Calculated properties

When a (100) slab of MgTaNbO6 (P42nm, #102) (7.2 Å thick film) is calculated with PBE, the valence band maximum below the vacuum level is 7.92 eV.
When a (11-20) slab of CdZnO2 (P3m1, #156) (16.8 Å thick film) is calculated with PBEsol, the electron affinity is 5.24 eV.
We ran PBEsol on the (010) surface of Na2CuF4 (P21/c) (4.6 Å film) and found that its valence band maximum below the vacuum level is 5.52 eV.
When a Ta substitutional on Nb (Ta_Nb) in NbW2CN2 (Cm, #8) (dopant: Ta, 16.7%) is calculated with PBEsol, the cell parameter a is 7.569 angstrom, the b-axis length is 2.900 angstrom, the cell parameter along the c axis is 5.778 angstrom, the ⟨dNN⟩ (dopant site, 6-fold coordination) is 2.197 angstrom and the per-atom volume change ΔV/V0 is 0.037 %.
When HfZrPt2Se8 (C2/m, #12) is calculated with HSEsol, the calculated E_gap is 0.39 eV.
In the lab, undoped BaZrO3 (cubic perovskite, Pm-3m) shows a band gap of 5.3 eV. When a neutral Zr-site vacancy (V_Zr) in cubic BaZrO3 (Pm-3m, #221) (40-atom simulation cell) is calculated with PBEsol (remark: doubtful: the moment doesn't fit the electron count, so bands are partly filled on this k-mesh), the calculated max. energy gap near EF is 2.769 eV and the calculated energy gap between occupied and unoccupied states is 0.000 eV.
When Sb2SeSTe (P2/m, #10) is calculated with PBE+D3(BJ), the avg. interlayer spacing is 9.491 angstrom.
When a (010) slab of Sc2In2AlN5 (Imm2, #44) (9.2 Å thick film) is calculated with AM05 (remark: doubtful: it includes the strain energy of another functional's geometry), the surface formation energy is 1.04 J/m².
We ran HSE06 on GaAl4P5 (I-4m2, #119) and found that its calculated minimum direct band gap is 2.427 eV.
When an isolated sheet of WMoSe4 is calculated with PBEsol, the formation energy per atom is -0.53 eV atom⁻¹.
When Pt2Ni2Ga3Al3 (Pm, #6) is calculated with LDA, the mean density of states in a window of roughly ±0.4 eV centred on EF is 0.225 states/eV per atom.
When a neutral Th vacancy in ThTiB4 (Cmmm) (24-atom cell, from the pure elements) is calculated with r2SCAN, the energy of formation is 5.78 eV.
When Hf2Sn2Te3SSe4 (P1, #1) is calculated with PBE0 (remark: doubtful: it includes the strain energy of another functional's geometry), the formation energy referenced to the C2 phases of HfSnS2Se2 and HfSnTe2Se2 is 3.360 meV atom⁻¹.
When neutral antisite Bi on the S sublattice (Bi_S) (site 3 of 3) in Bi4S3Te3 (Cm, #8) (30-atom simulation cell) is calculated with PBE+rVV10L (remark: doubtful), the total magnetization of the cell is 0.274 μ_B and the largest local magnetic moment (spin contribution) is 0.037 μ_B.
We ran r2SCAN on a (001) slab of NiAl2 (Immm, #71) (8.0 Å thick film) and found that its WF is 4.19 eV.
When a sheet of Janus SnSSe (P3m1) (2 layers) is calculated with HSEsol (remark: doubtful), the valence band maximum below the vacuum level is 6.92 eV.